First-principles data

compound; symmetry; case; functional; result; measured
Zr2N2O; P21/m; -; PBE; "lattice constant a 4.322 Å; lattice constant b 3.478 Å; lattice constant c 8.751 Å; density 5.819 g/cm³; mean distance to the nearest neighbour 2.089 Å; β of the conventional cell 100.6 °"; -
hexagonal Ti-Ni-Ga compound TiNiGa; P-62m; -; r2SCAN; density of states within about 0.2 eV of the Fermi level 0.506 states/eV per atom; -
hcp osmium; -; biaxially strained by +2% in the (11-20) plane; PBE; "lattice constant a 2.788 Å; lattice constant c 4.435 Å; density 21.50 g/cm³; mean distance to the nearest neighbour 2.725 Å; shortest distance from Os to its first shell of neighbours 2.725 Å; longest distance from Os to its first shell of neighbours 2.788 Å"; unstrained Os (hexagonal, P63/mmc): a = 2.74 Å, density 22.5 g/cm³
Ba2LaRuO6; P-1; +2% uniaxial strain along [100], other dimensions held; SevenNet-0 (machine-learned potential); "energy relative to the unstrained cell 2.577 meV/atom; uniaxial stress, positive in tension 2.689 GPa"; -
Y2Sc4AlN7; R3m; -; PBE; volume 12 Å³/atom; -
orthorhombic ordered Hf0.75Zr0.25N; Cmmm; biaxially strained by +1% in the (001) plane; SevenNet-0 (machine-learned potential); volume 12 Å³/atom; -
cubic Ti-Nb-Co compound TiNbCo4; F-43m; -; PBEsol; "lattice constant a 6.608 Å; density 8.666 g/cm³; mean distance to the nearest neighbour 2.463 Å; shortest distance from Nb to its first shell of neighbours 2.741 Å; longest distance from Nb to its first shell of neighbours 2.861 Å"; -
trigonal Al2NP; P3m1; -; PET-OMat-S (machine-learned potential); "elastic constant C44 53.13 GPa; Poisson's ratio (Hill average) 0.278; Vickers hardness (empirical estimate) 8.882 GPa; longitudinal speed of sound in a polycrystal 8.426 km/s; transverse speed of sound in a polycrystal 4.673 km/s; elastic Debye temperature 624.9 K"; -